First-principles data

When a C atom (bonded to 3 H and Al; one of 2 alike) of intact adsorbed AlMe2(OiPr) on α-cristobalite SiO2(101) with 4.9 F per nm² (coverage 0.61 per nm²) is calculated with HSE06 ΔSCF on r²SCAN+rVV10 geometries (remark: its lab check passed, but had no case like this), the BE(C 1s) relative to E_vac of the surface prior to adsorption (single-line experimental calibration) is 289.63 eV. When the reaction SiH3CH3* → CH3* + SiH3* on Ni/Si-terminated NiSi(111) precovered with 1.9 dmap per nm² (1.54 nm² cell, dmap: 1-dimethylamino-2-propoxide) is calculated with rev-vdW-DF2 (remark: this method missed its lab check on clean surfaces' barriers; an adsorbed state may be short-lived; the layer has a lower arrangement that the search missed; a lower path, on which other bonds change too, may exist), the activation energy from the adsorbed reactant is 1.76 eV. We ran r²SCAN-D4//ωB97X-D3(BJ) on the post-reaction complex of the ligand exchange Co(CH2CHCH2)(CO)3 + SiH2I2 → CoI(CO)3 + SiH2ICH2CHCH2 in the gas phase (spin-zero state) (remark: not checked against measurements) and found that its enthalpy minus the summed enthalpies of the isolated reactants, all at 298 K is -13.1 kJ/mol. When a C atom (in C3H7O; bonded to H, O and 2 C) of reacted iPrOH (split into C3H7O (on Zn) and H (on O)) on ZnO(0001) (wurtzite, hydroxylated, 5.6 bridging OH/nm²) (adsorbed at a surface density of 0.92 × 10¹⁴ per cm²) is calculated with PBEsol ΔSCF on r²SCAN+rVV10 geometries (remark: not checked against measurements; the slab has an unscreened polarization field; other products may be lower), the shift in C 1s binding energy relative to the C with H, O and 2 C neighbours in gaseous iPrOH is -2.67 eV. When a surface N atom (bonded to 5 Ti, and to Si of the adsorbate; 0.3 Å above the adsorbate-free surface's top heavy atom) beside intact adsorbed Si(OEt)4 on clean TiN(100) slab (adsorbed at a surface density of 0.86 × 10¹⁴ per cm²) is calculated with r²SCAN+rVV10, the shortest N-Ti bond distance is 2.21 Å, the distance from N to its farthest bonded Ti neighbor is 2.43 Å and the d(N–Si_ads) is 1.82 Å. When the reaction Fe(acac)2* + F* → Fe vacancy + FeF(acac)2(g) at a top Fe atom (originally bonded to 5 F) on five-coordinate site of FeF3(01-12) (1.33 nm² surface cell) is calculated with ωB97M-V//r²SCAN+rVV10 (remark: not checked against measurements; a state may be metastable; crowded by its periodic images), the energy required for desorption of the etch product is 4.46 eV. When a vacant Ge site near the interface between a SiO2 layer and the underlying Si0.5Ge0.5(001) held at the in-plane lattice constant of Si (z = 6.4 Å into Si0.5Ge0.5, with z = 0 at interface 1, site surrounded by 2 Ge and 2 Si nearest neighbours) is calculated with HSE06 (remark: one site in one model; a nearby site is lower; a lower state of another sort isn't counted; this method missed its lab check), the ET,vert(-1→-2) − EV(Si0.5Ge0.5) is 0.70 eV, the reorganisation energy released in charge state -2 after vertical charge transition from -1 is 0.20 eV, the ET,vert(-2→-1) − EV(Si0.5Ge0.5) is 0.31 eV, the reorganisation energy released in charge state -1 after vertical charge transition from -2 is 0.18 eV and the configuration-coordinate difference ΔQ between the -1 and -2 charge states is 4.8 amu^½ Å. When an Au dopant on a Si site (Au_Si) in 4H-CSi (4H polytype, charge 0, spin 3/2, on the hexagonal site of Si, about C3v symmetry, nucleus: C with 4 Si at 1.88 to 1.89 Å, 4.77 Å from the atom with the most spin, mean of 3 alike) is calculated with HSE06, the smallest-magnitude principal value of the ¹³C hyperfine tensor is 3.74 MHz, the intermediate-magnitude principal value of the ¹³C hyperfine tensor is 3.84 MHz, the largest-magnitude principal value of the ¹³C hyperfine tensor is 7.51 MHz and the core contribution to A_iso(¹³C) is -1.18 MHz. When the gas-phase oxidative addition Rh(EtCp) + HF → RhH(EtCp)F is calculated with PW6B95-D3(BJ)//ωB97X-D3(BJ) (remark: the same calculation in ωB97M-V missed its lab check on transition metals' reaction enthalpies), the ΔH_rxn at 298 K is -114.6 kJ/mol. When a Ta dopant on a Hf site paired with a S dopant on an O site (Ta_Hf–S_O) in monoclinic HfO2 (P2_1/c) (charge 0, spin 1/2, on the O site with 3 Hf at a mean 2.08 Å, about C1 symmetry, nucleus: O with 2 Hf at 2.06 to 2.08 Å and 1 Ta at 2.10 Å, 2.1 Å from the atom with the most spin) is calculated with PBEsol on HSE06 geometries (remark: the sign means little, as η is near 1), the ¹⁷O CQ is -2.19 MHz. When the first transition state in the aqueous oxidation of the Si-Si bond of SiH(SiH3)2-SiH3 (a cluster model of silicon) by HO2⁻ (1 further explicit water, etchant at 1 mol/L, multistep oxidation; at this point: Si-O forms) is calculated with B3LYP-D4/C-PCM, the Si–Si distance to the leaving group is 2.330 Å and the imaginary frequency (absolute value) is 58 cm-1. We ran PBE0-D3(BJ)/SMD//B3LYP-D4 on the aqueous oxidation of the Ge-Ge bond of GeH2(GeH3)-GeH3 (a cluster model of germanium) by H2O2 (6 further explicit waters, etchant at 1 mol/L, one-step oxidation) (remark: this method missed its lab check; another saddle is lower in this method; ωB97M-V's barriers for Ge and SiGe are far above those from measured etch rates) and found that its activation free energy at 25 °C (largest rise from the reactants or any earlier minimum) is 168.7 kJ/mol and its log10 of the reaction rate per bond in 1/s from the Eyring equation at 25 °C with 1 M etchant is -16.8. When a Ga atom (neighbours O at 1.83, 1.90, 1.93 and 2.01 Å; nearest metal Ga at 2.88 Å; 1.76 Å from the defect) at an O vacancy (charge +1; the missing O was bonded to 2 Ga and 1 Zn; nearest metals Ga at 1.7 Å, Ga at 1.8 Å, Zn at 2.1 Å, Zn at 3.1 Å and Ga at 3.3 Å) in amorphous Ga-Zn mixed oxide with a molar Ga-to-Zn ratio of 2:1 is calculated with LAK on r²SCAN geometries (remark: a learned potential made the glass; this form is never the stable one in HSE06), the s-channel spin population in the atom's projector augmented-wave sphere is 0.023 electrons, the p component of the local spin magnetization in the PAW sphere is 0.031 electrons and the d-orbital spin population in the atom's PAW sphere is 0.011 electrons. When an As dopant on a Se site (As_Se) in cubic MgSe4Zn3 (P-43m) (ordered phase of the alloy) is calculated with r²SCAN with HSE06 band edges (remark: such peaks were too low in GaN; this method missed its lab check on levels), the photoluminescence peak energy for radiative recombination of a conduction-band electron with the defect in charge state 0 is 1.29 eV. When an O vacancy near the interface of orthorhombic Hf0.5Zr0.5O2(100) on amorphous Al2O3 (1.3 Å into the amorphous Al2O3 from interface 1, at a site bonded to 3 Al) is calculated with HSE06 (remark: one site in one model; a metastable level; this method missed its lab check), the trap level Et(+1/0) referenced to EV of orthorhombic Hf0.5Zr0.5O2 is 3.33 eV, the (+1/0) transition level below the conduction band minimum of orthorhombic Hf0.5Zr0.5O2 is 2.24 eV, the trap energy ET − EV for the +1/0 transition, with respect to the a-Al2O3 valence band is 2.95 eV and the EC − Et (+1/0, a-Al2O3) is 2.49 eV. When the reaction Ru(C2H5)Cp(CO)2* → RuCp(CO)2* + C2H5* on Ru(0001) precovered with 5.0 O per nm² (surface cell area 1.59 nm²) is calculated with harmonic transition-state theory on RPBE//rev-vdW-DF2 (remark: the barrier may be too high, as the path starts above the reactants' lowest state; may be too fast, as any rise to the separated fragments isn't counted; the reactant is unbound in this method, so this means little), the log10 of the forward rate constant in s⁻¹ at 200 °C is 3.1. We ran HISS on near-interfacial V_O in model 2 of an amorphous HfO2/SiO2 bilayer, both layers amorphous (5.3 Å into the amorphous SiO2 from interface 1, total charge 0, reaction: Si-Si + HF → Si-F + H-Si) (remark: one path at one site in one model; not checked against measurements) and found that its ΔEIS vs. neutral site + HF(g) is -0.22 eV, its ETS relative to neutral site + HF(g) is 1.19 eV and its ΔEFS vs. neutral site + HF(g) is -2.39 eV. We ran transition-state theory on r²SCAN+rVV10 on the reaction Al-O + NH3 → Al-NH2 + H-O of one molecule with one Al-O bond in Al3O3N in the amorphous state (at one 1.78 Å bond picked for a low transition state and for a low product, with the attacked Al bonded to 4 O and 1 N, and the leaving O to 3 Al at angles of 131° and 134° to the bond) (remark: not checked against measurements; a learned potential made the glass; other bonds change too; the search is unsure in glasses with a metal; the attacked bond doesn't fully break; no tunnelling or back reaction) and found that its common logarithm of the rate per bond in s⁻¹ at sorption equilibrium with 1 bar of gas at 400 °C is -4.2 and its common logarithm of the rate per bond in s⁻¹ at sorption equilibrium with 1 bar of gas at 900 °C is -0.4. We ran r²SCAN+rVV10 on single cobalt adatom on suspended monolayer ZrS2 (1T polytype) without defects (in its most strongly bound position) and found that its absolute out-of-plane displacement from the sheet mid-plane is 1.16 Å, its QB(Co) is 0.37 e, its Hirshfeld-partitioned spin magnetization on Co is 1.24 μB, its spin moment of the whole cell (N↑ − N↓) is 1 μB, its r_min(Co–S) is 2.19 Å and its r_min(Co–Zr) is 2.65 Å. We ran RPBE on substitutional P on the Si sublattice at the (211) twin boundary in C11b MoSi2 (Γ = 1/0.85 atoms/nm²) (remark: not checked against measurements) and found that its impurity segregation energy at the most favourable site with respect to a substitutional lattice site in bulk MoSi2 (negative = exothermic) is -0.36 eV. When an O atom (in ClMoO2; bonded to Mo, and to Mo of the surface) of the adsorbed product of the step MoO2Cl2 → MoO2Cl* + Cl* on Mo(110)-(2×1) with 0.5 ML of O in threefold hollow sites (adsorbed at a surface density of 0.89 × 10¹⁴ per cm²) is calculated with PBEsol ΔSCF on r²SCAN+rVV10 geometries (remark: not checked against measurements; the product may have lower forms), the O 1s binding energy shift relative to O bonded to Mo in gas-phase MoO2Cl2 (work function of the adsorbate-free surface added) is -2.96 eV. When the band of the bend of CH bonded to two C and two Ta (the 2nd highest in wavenumber of 9 such; 2 modes per cell) at the reacting site after the step RuCp2 → Ru(C5H5)* + C5H5* on clean Ta(110) (cell area 1.2 nm²) is calculated with r²SCAN+rVV10 (remark: such values missed their lab check in r2SCAN+rVV10; the product may have lower forms), the lowest harmonic frequency in the band is 1237 cm-1 and the harmonic vibrational frequency of the band's highest mode is 1244 cm-1. We ran HSE06 on V_O near the Al2SiO5/GaN(0001) interface (5.0 Å into the amorphous Al2SiO5 from interface 1, the Ga face, (0001), of GaN against Al2SiO5, total charge 0, reaction: the O vacancy + H2 → 2 H on its cations) (remark: one path at one site in one model; may include a change elsewhere in the stack; not checked against measurements) and found that its forward activation energy is 1.80 eV, its barrier height for the reverse reaction is 2.41 eV and its reaction energy (negative = exothermic) is -0.61 eV. We ran HSE06 band edges on the r²SCAN+rVV10 line-up on a short-circuited Hf(0001)/wurtzite Al0.75Y0.25N(0001)/Hf(0001) capacitor (8 cation layers thick, ordered alloy with zigzag minority-cation chains, hcp Hf strained to match the film, single domain) (remark: this method missed its lab check; the electrode is strained by up to 5.0%; an interface reacted) and found that its EC − EF at the interface that the polarisation points away from is 0.51 eV, its electron SBH at the interface on the head side of the polarization vector is 1.06 eV, its hole barrier height for polarization directed away from the interface is 3.53 eV and its p-type Schottky barrier with polarisation pointing towards the interface is 2.99 eV. When cubic CZr (Fm-3m) (fully relaxed (110)[1-10] shear deformation) is calculated with RPBE (remark: past the first instability in r2SCAN), the Cauchy shear stress at 14% shear strain is 20.1 GPa, the Cauchy shear stress at 17.5% shear strain is 23.1 GPa, the Cauchy shear stress at 21% shear strain is 25.2 GPa, the Cauchy shear stress at 24.5% shear strain is 26.2 GPa, the Cauchy shear stress at 28% shear strain is 26.6 GPa and the Cauchy shear stress at 31.5% shear strain is 25.9 GPa. We ran rev-vdW-DF2 on the reaction WH2Cp2* + O* → WH2(Cp)* + cyclo[CH(O)CHCHCHCH]* on W(110) (remark: the saddle is only one stage's, and another may be higher; a lower path, on which other bonds change too, may exist; DFT didn't follow the whole path) and found that its W–C distance in the transition state, breaking bond is 2.52 Å, its transition-state C–O distance for the bond being formed is 1.53 Å, its modulus of the imaginary harmonic frequency of the transition structure on a rigid slab is 71 cm-1, its Bader charge on the adsorbate in the transition state (net) is -1.92 e and its ZPVE correction to the forward barrier height is 0.02 eV. When Ir(C2H4)2Cp adsorbed on Ir(211) precovered with 7.7 O per nm² (surface cell area 1.82 nm²) is calculated with RPBE//rev-vdW-DF2 (remark: the same calculation in rev-vdW-DF2 missed its lab check on clean surfaces; it binds differently on the clean surface), the change in adsorption energy relative to the clean surface (positive = weaker binding) is 2.12 eV. We ran HSE06 on a B dopant on an Al site (B_Al) in AlN and found that its zero-phonon transition energy for electron capture by the q = +1 defect is 5.06 eV, its Franck–Condon relaxation energy on electron trapping by the +1 charge state is 1.43 eV, its average vibrational quantum for electron capture by a centre of charge +1 is 60 meV, its lower-bound Huang-Rhys factor for capture of an electron by the defect with charge +1 is 24.1, its classical CC-diagram barrier to nonradiative electron trapping by a defect of charge +1 is 2.29 eV and its photoluminescence peak energy for radiative recombination of a conduction-band electron with the defect in charge state +1 is 3.62 eV. When the gas-phase reaction of Co(CO)2(NO) with HBr giving the oxidative-addition product CoHBr(CO)2(NO) is calculated with ωB97M-V//ωB97X-D3(BJ) (remark: spin-contaminated), the Eckart κ(T) for the highest transition state at T = 100 °C is 1, the Eckart κ(T) for the highest transition state at T = 200 °C is 1, the Eckart κ(T) for the highest transition state at T = 300 °C is 1 and the Eckart κ(T) for the highest transition state at T = 400 °C is 1. We ran r2SCAN on cubic RhSi (P2_13) (B20 structure, tensile strain along [111] with all other stress components zero) and found that its relative change in volume ΔV/V0 under 15% tensile strain is 6.2 %, its relative change in volume ΔV/V0 under 17.5% tensile strain is 7.2 %, its relative change in volume ΔV/V0 under 20% tensile strain is 7.7 %, its relative change in volume ΔV/V0 under 22.5% tensile strain is 8.1 % and its relative change in volume ΔV/V0 under 25% tensile strain is 8.4 %. We ran HSE06 on O_i point defect near the interface of a-HfO2 on a-InGa3Zn2O8 (0.7 Å from interface 1 in a-HfO2, bonded to 1 O for q = +2 and to 2 Hf + 2 Zn for q = -2) (remark: one site in one model; its depth differs with its charge; this method missed its lab check) and found that its isotropic 17O hyperfine splitting constant of the atom bearing the most spin density, in the +1 charge state is -50.8 MHz. We ran rev-vdW-DF2 with HSE06 band edges on a Br dopant on a Se site (Br_Se) in orthorhombic Sb2Se3 (Pnma) (4c Wyckoff site, 3 Sb neighbors at an average of 2.76 Å, chemical potentials referenced to the elemental phases (Δμi = 0)) (remark: a lower state may be missing; not checked against measurements) and found that its energy of defect formation with the Fermi level at the gap centre is -0.40 eV and its most stable charge state with the Fermi level at midgap is 1 e.